When Mg5Si3 (space group P4/ncc) is calculated with DFT-r2SCAN, the average Bader volume per Mg atom is 7.3 Å3 and the average Bader volume per Si atom is 39.4 Å3. We ran r²SCAN+rVV10 on C₄H₁₂N₆O₄S₂ (space group C2/c, #15) and found that its average Bader volume per C atom is 7.1 Å3, its average Bader volume per H atom is 2.0 Å3, its average Bader volume per O atom is 19.0 Å3, its average Bader volume per N atom is 14.0 Å3 and its average Bader volume per S atom is 25.2 Å3. We ran DFT-r2SCAN on Ca₂Rh₃PtGe₄ (space group P4̄m2, #115) and found that its average Bader volume per Ca atom is 13.3 Å3, its average Bader volume per Rh atom is 21.0 Å3, its average Bader volume per Pt atom is 22.6 Å3 and its average Bader volume per Ge atom is 16.8 Å3. We ran r²SCAN+rVV10 on CsLi₂As (space group Pmmn, #59) and found that its average Bader volume per Cs atom is 42.1 Å3, its average Bader volume per Li atom is 4.1 Å3 and its average Bader volume per As atom is 55.1 Å3. We ran r²SCAN+U on Cs₂RbNpF₈ (space group I4̄m2, #119) and found that its average Bader volume per Cs atom is 34.9 Å3, its average Bader volume per Rb atom is 26.8 Å3, its average Bader volume per Np atom is 14.2 Å3 and its average Bader volume per F atom is 15.7 Å3. When Sc₄NTe₃ (space group Cmmm, #65) is calculated with DFT-r2SCAN, the average Bader volume per Sc atom is 11.9 Å3, the average Bader volume per N atom is 18.3 Å3 and the average Bader volume per Te atom is 36.2 Å3. When NbB₅O₁₀ (space group P2₁/c, #14) is calculated with DFT-r2SCAN, the average Bader volume per Nb atom is 11.7 Å3, the average Bader volume per B atom is 1.5 Å3 and the average Bader volume per O atom is 18.0 Å3. We ran r²SCAN+rVV10 on Sn₃Te₂Se (space group P3̄m1, #164) and found that its average Bader volume per Sn atom is 25.0 Å3, its average Bader volume per Te atom is 37.0 Å3 and its average Bader volume per Se atom is 30.4 Å3. We ran r²SCAN+rVV10 on In₃Sb (space group Pmmm, #47) and found that its average Bader volume per In atom is 25.4 Å3 and its average Bader volume per Sb atom is 30.2 Å3. We ran DFT-r2SCAN on Nb₂MoRu (space group P4/mmm, #123) and found that its average Bader volume per Nb atom is 14.1 Å3, its average Bader volume per Mo atom is 17.6 Å3 and its average Bader volume per Ru atom is 19.2 Å3. When CrPd₅As (space group P4/mmm, #123) is calculated with DFT-r2SCAN, the average Bader volume per Cr atom is 11.1 Å3, the average Bader volume per Pd atom is 16.7 Å3 and the average Bader volume per As atom is 14.1 Å3. When Li3VSe2S2 (space group Cmm2) is calculated with r²SCAN+rVV10, the average Bader volume per Li atom is 3.8 Å3, the average Bader volume per V atom is 10.2 Å3, the average Bader volume per Se atom is 46.9 Å3 and the average Bader volume per S atom is 40.5 Å3. We ran DFT-r2SCAN on Y₂AlGe₂ (space group Immm, #71) and found that its average Bader volume per Y atom is 16.7 Å3, its average Bader volume per Al atom is 17.4 Å3 and its average Bader volume per Ge atom is 28.0 Å3. When Na₂UO₃(IO₃)₄ (space group C2, #5) is calculated with DFT-r2SCAN, the average Bader volume per Na atom is 9.1 Å3, the average Bader volume per U atom is 14.6 Å3, the average Bader volume per I atom is 16.7 Å3 and the average Bader volume per O atom is 16.6 Å3. We ran r²SCAN+U on Sr₂MnPtO₆ (space group I4/m, #87) and found that its average Bader volume per Sr atom is 15.1 Å3, its average Bader volume per Mn atom is 6.9 Å3, its average Bader volume per Pt atom is 11.9 Å3 and its average Bader volume per O atom is 11.6 Å3. We ran DFT-r2SCAN on ZrIrB₄ (space group Pbam, #55) and found that its average Bader volume per Zr atom is 11.8 Å3, its average Bader volume per Ir atom is 15.2 Å3 and its average Bader volume per B atom is 7.8 Å3.